Computed values

Formula, Space group, Case, Theory, Remark, Highest Γ-point phonon frequency [cm^-1]
VRhZn, P4/nmm, biaxially strained by -3% in the (001) plane, PET-OMAD-S (machine-learned potential), without LO-TO splitting, 330
BaSrSi, F-43m, -, r²SCAN, without LO-TO splitting, 173
HgZn3SeTe3, Pmm2, -, PBEsol, without LO-TO splitting, 196
Ba4P2O, Cmce, biaxially strained by -1% in the (001) plane, r²SCAN, without LO-TO splitting, 386
K2CdF6, Fm-3m, same cell size and shape as Rb2CdF6, HSE06, without LO-TO splitting, 470
Na2ThP2, P-3m1, -, PBEsol, without LO-TO splitting, 259
BaAs2Te4, R-3m, -, r2SCAN+rVV10, without LO-TO splitting, 194
NaFeS3, R-3, biaxially strained by +1% in the (0001) plane, PBEsol, without LO-TO splitting, 425